Calculated properties

| compound | system | method | H-N bond distance at the defect site [Å] | H···N distance from the defect H atom to the nearest acceptor it points toward [Å] |
|---|---|---|---|---|
| cubic boron nitride | interstitial hydrogen paired with the boron vacancy (H(i)–V(B)), q = -1, C1 (near-C3v) symmetry | PBEsol at r2SCAN's lattice | 1.060 | 1.903 |